Within transition-state theory on optB88-vdW//r2SCAN+rVV10, the reaction Cl* + MoF6 → F* + MoF5Cl on chlorinated monoclinic HfO₂(-111) slab with a terminal Cl density of 2.3 nm⁻² and a bridging Cl density of 6.9 nm⁻² (1.31 nm² cell, gas at 10 Pa) (remark: not checked against measurements; includes the strain of a crowded layer) is found to have a log10 of the rate coefficient for desorption of the gaseous product in s⁻¹ at 250 °C of 13.0.